DFT results

Formula  System  Functional  Remark  Result
two-atom system of uncharged Ar and Se in free space  lowest state found, referenced to the free atoms  scalar-relativistic CCSD(T)  not checked against measurements  V(r = 0.4 Å) 2215.2 eV; V(r = 0.45 Å) 1632.3 eV; V(r = 0.5 Å) 1187.3 eV; V(r = 0.6 Å) 657.1 eV; V(r = 0.7 Å) 399.4 eV; V(r = 0.8 Å) 259.6 eV
two-atom system of uncharged Zn and Xe in free space  lowest state found, referenced to the free atoms  scalar-relativistic LDA  not checked against measurements  V(r = 2.2 Å) 2.129 eV; V(r = 2.4 Å) 1.112 eV; V(r = 2.6 Å) 0.555 eV; V(r = 2.8 Å) 0.246 eV; V(r = 3 Å) 0.078 eV; V(r = 3.25 Å) -0.021 eV
two-atom system of uncharged Ni and As in free space  lowest state found, referenced to the free atoms  scalar-relativistic PBE0  not checked against measurements  V(r = 1.2 Å) 34.49 eV; V(r = 1.3 Å) 20.57 eV; V(r = 1.4 Å) 11.93 eV; V(r = 1.5 Å) 6.352 eV; V(r = 1.6 Å) 2.869 eV; V(r = 1.8 Å) -0.521 eV
two-atom system of uncharged Lu and Bi in free space  lowest state found, referenced to the free atoms  scalar-relativistic MP2  not checked against measurements; lacks spin-orbit coupling, which matters here  V(r = 2 Å) 3.501 eV; V(r = 2.2 Å) -0.262 eV; V(r = 2.4 Å) -1.830 eV; V(r = 2.6 Å) -2.214 eV
two-atom system of uncharged Ba and Au in free space  lowest state found, referenced to the free atoms  scalar-relativistic Hartree-Fock  not checked against measurements  V(r = 1.5 Å) 41.90 eV; V(r = 1.6 Å) 27.97 eV; V(r = 1.8 Å) 12.47 eV; V(r = 2 Å) 5.380 eV; V(r = 2.2 Å) 1.946 eV; V(r = 2.4 Å) 0.169 eV
two-atom system of uncharged Cu and Os in free space  lowest state found, referenced to the free atoms  scalar-relativistic r2SCAN  not checked against measurements; lacks spin-orbit coupling, which matters here  V(r = 1 Å) 151.2 eV; V(r = 1.1 Å) 92.27 eV; V(r = 1.2 Å) 56.68 eV; V(r = 1.3 Å) 34.91 eV; V(r = 1.4 Å) 21.46 eV; V(r = 1.5 Å) 12.76 eV
two-atom system of uncharged Ga and Re in free space  lowest state found, referenced to the free atoms  scalar-relativistic LDA  not checked against measurements  V(r = 0.35 Å) 8059.6 eV; V(r = 0.4 Å) 5455.6 eV; V(r = 0.45 Å) 3826.7 eV; V(r = 0.5 Å) 2749.5 eV; V(r = 0.6 Å) 1450.7 eV; V(r = 0.7 Å) 789.2 eV
an isolated pair of neutral Al and Y atoms  lowest electronic state found, relative to the separate atoms  scalar-relativistic PBE0  not checked against measurements  V(r = 1.1 Å) 73.27 eV; V(r = 1.2 Å) 49.45 eV; V(r = 1.3 Å) 32.98 eV; V(r = 1.4 Å) 22.04 eV; V(r = 1.5 Å) 14.81 eV; V(r = 1.6 Å) 10.00 eV